| Crystal | Symmetry | System | Functional | Remark | Result | measured |
|---|---|---|---|---|---|---|
| 2H-molybdenum ditelluride | No. 194 | neutral native Te interstitial, 24-atom cell, Mo-rich | LDA | doubtful: it includes the strain energy of another functional's geometry | defect formation enthalpy ΔHf 3.3 eV | - |
| hcp Li | P63/mmc | (0001) surface, 15.0 Å film | PBEsol | - | surface formation energy 0.5 J/m2 | - |
| As2GaIn | No. 156 | (11-20) facet, 4.1 Å film | PET-OMAD-S (machine-learned potential) | - | surface formation energy 0.5 J/m2 | - |
| CuTi2 | No. 139 | (100) facet, 7.2 Å film | r²SCAN | - | mean nearest-neighbor separation 2.660 Å; film thickness (nucleus to nucleus) 5.769 Å; shortest interatomic contact 2.608 Å | - |
| S3SeSnTi | No. 156 | neutral antisite Se on the Ti sublattice, 24-atom cell | PBE+D3(BJ) | - | average outward breathing displacement of the defect's nearest neighbours 0.043 Å; largest displacement of a host atom 0.175 Å | - |
| orthorhombic PdSn | - | (100) facet, 12.3 Å film | r²SCAN | - | surface formation energy 1.3 J/m2 | - |
| CGeSi2 | No. 115 | (100) facet, 15.6 Å film | optB88-vdW | doubtful: it includes the strain energy of another functional's geometry | surface formation energy 0.7 J/m2 | - |
| GeN2OSi | No. 8 | Ga-for-Si substitution, 1 in 6 | WC | doubtful: it includes the strain energy of another functional's geometry | substitution energy 4.0 eV | - |
| HfO4W | No. 2 | - | vdW-DF-cx | - | density of states within about 0.4 eV of the Fermi energy 0.471 states/eV per atom | - |
| NiAs-type chromium monotelluride | - | (11-20) facet, 8.2 Å film | RPBE | doubtful: it includes the strain energy of another functional's geometry | surface formation energy 0.3 J/m2 | - |
| Zr2TiNbN4 | C2/m | - | PBE | - | calculated VBM–CBM gap 0.0 eV | - |
| CaTe (calcium telluride) | - | (110) slab, about 9 Å thick, with Mg for the outermost Ca | HSE06 | - | E_vac − E_CBM 4.0 eV | - |
| rutile-type molybdenum dioxide | - | (001) facet, 4.0 Å film | WC | - | WF 3.2 eV | MoO2 (P21/c): work function 5.9 eV (photoemission spectroscopy) |
| AuGa | No. 62 | (001) facet, 9.7 Å film | optB88-vdW | - | density of states within about 0.2 eV of the Fermi energy 0.380 states/eV per atom | - |
| NaSi | C2/c | - | PBEsol | - | calculated largest spacing between adjacent energy levels near the Fermi level 1.115 eV; calculated energy separation between the highest filled and lowest empty states 1.115 eV | - |
| C2MoSi | No. 160 | (11-20) facet, 9.3 Å film | PBE | - | surface formation energy 1.8 J/m2 | - |